DFT results

Calculations on a neutral Sc vacancy (11-fold site) in Sc5Pd2As (Fmmm) (32-atom cell, from the pure elements) with PET-OMat-S (machine-learned potential) yield an energy of formation of 2.05 eV.
Calculations on a neutral Sn vacancy (site 3 of 6) in Sn6Ge3Si (Cm) (30-atom cell, from the pure elements) with r²SCAN yield an energy of formation of 1.52 eV.